{"formula": "amorphous In-Ga-Zn oxide (In:Ga:Zn = 1:3:6)", "case": "O atom (bonded to 1 In, 1 Ga and 2 Zn; 3.31 Å from the defect) at an O vacancy holding one H (charge -1; as H on metal; the missing O was bonded to 1 In, 1 Ga and 2 Zn; nearest metals Zn at 1.5 Å, Ga at 1.7 Å, Zn at 2.0 Å, In at 2.6 Å and Ga at 3.5 Å)", "xc": "LAK on r²SCAN geometries", "remark": "such values missed their lab check; a learned potential made the glass; metals trap two of the electrons, and in HSE06 such forms are almost never as stable as charge +1", "quadrupole coupling C_Q of ¹⁷O [MHz]": -2.23}
{"formula": "aqueous Si–H oxidation of SiF3-H with H2SO5 as the oxidant", "case": "nonconcerted oxidation, 3 additional explicit H₂O, 1 M preformed etchant complex", "xc": "ωB97M-V/SMD//B3LYP-D4", "remark": "this method missed its lab check", "gas-phase electronic part of the Gibbs energy barrier at 25 °C [kJ/mol]": 81.0, "continuum solvation part of the Gibbs energy barrier at 25 °C [kJ/mol]": -26.6, "zero-point part of the Gibbs energy barrier at 25 °C [kJ/mol]": -1.4, "thermal enthalpy part of the Gibbs energy barrier at 25 °C [kJ/mol]": -0.2, "entropic (-TΔS) part of the Gibbs energy barrier at 25 °C [kJ/mol]": 50.7}